Within HSE06 with spin-orbit coupling where it matters, at 300 K, In5S5Cl [P21/m, monoclinic] is found to have a hole density-of-states effective mass (HSE06) of 1.70 m₀.
Ba2ZrS4 [I4/mmm] was studied in HSE06 with spin-orbit coupling where it matters, at 300 K, where its hole density-of-states effective mass (HSE06) equals 2.05 m₀ and its n-type DOS effective mass md* at the HSE06 level equals 0.94 m₀.
CdSiAsP [Cc] (carriers: holes) was studied in HSE06 with spin-orbit coupling where it matters, at 300 K, where its hole density-of-states effective mass (HSE06) equals 0.36 m₀.
Within HSE06 with spin-orbit coupling where it matters, at 300 K, wurtzite ZnTe is found to have a hole density-of-states effective mass (HSE06) of 0.45 m₀ and an n-type DOS effective mass md* at the HSE06 level of 0.12 m₀.
Within HSE06 with spin-orbit coupling where it matters, at 300 K, CuYBaTe3 [Cmcm, orthorhombic] is found to have a hole density-of-states effective mass (HSE06) of 0.37 m₀ and an n-type DOS effective mass md* at the HSE06 level of 0.51 m₀.
Within HSE06 with spin-orbit coupling where it matters, at 300 K, ordered ZnTe0.8S0.2 [P3m1, trigonal] is found to have a hole density-of-states effective mass (HSE06) of 0.41 m₀.
Ba2Tm2Zn8O13 [Cm] was studied in HSE06 with spin-orbit coupling where it matters, at 300 K (remark: without spin-orbit coupling), where its hole density-of-states effective mass (HSE06) equals 2.30 m₀.
Within HSE06 with spin-orbit coupling where it matters, at 300 K, chalcopyrite SnBeAs2 is found to have a hole density-of-states effective mass (HSE06) of 0.29 m₀.
Within HSE06 with spin-orbit coupling where it matters, at 300 K, CuLaTeS [P21/c, monoclinic] is found to have a hole density-of-states effective mass (HSE06) of 0.39 m₀ and an n-type DOS effective mass md* at the HSE06 level of 0.52 m₀.
GaSiTe [R-3m, rhombohedral] was studied in HSE06 with spin-orbit coupling where it matters, at 300 K, where its hole density-of-states effective mass (HSE06) equals 0.35 m₀.
Within HSE06, alpha-GeTe [R3m] is found to have a hole density-of-states effective mass (HSE06) of 0.83 m₀, a hole Fermi surface complexity factor (HSE06) of 8.3, a minimum effective mass of holes over all directions at the HSE06 level of 0.19 m₀, a HSE06 hole effective mass along the heaviest direction of 0.25 m₀, a smallest HSE06-calculated vertical energy distance from the hole band to the next band near the VB edge of 1.40 eV and an assured HSE06 complexity factor for holes of 8.3.
Within HSE06 with spin-orbit coupling where it matters, at 300 K, Cu6GeWS8 [F-43m, cubic] is found to have a hole density-of-states effective mass (HSE06) of 3.14 m₀.
Within HSE06 with spin-orbit coupling where it matters, at 300 K, BaS3 [P-421m] (carriers: holes) is found to have a hole density-of-states effective mass (HSE06) of 1.54 m₀.
Within HSE06 with spin-orbit coupling where it matters, at 300 K, GaOF [Pmn21] is found to have a hole density-of-states effective mass (HSE06) of 2.29 m₀.
chalcopyrite SnZnAs2 was studied in HSE06 with spin-orbit coupling where it matters, at 300 K, where its hole density-of-states effective mass (HSE06) equals 0.53 m₀.
ZrAg2Sr2S5 [C2/m, monoclinic] was studied in HSE06 with spin-orbit coupling where it matters, at 300 K, where its hole density-of-states effective mass (HSE06) equals 0.71 m₀.